DFT results

When a (001) slab of platinum boride Pt3B [Cm] is calculated with PBE, the adsorption energy of H by PBE is -0.34 eV.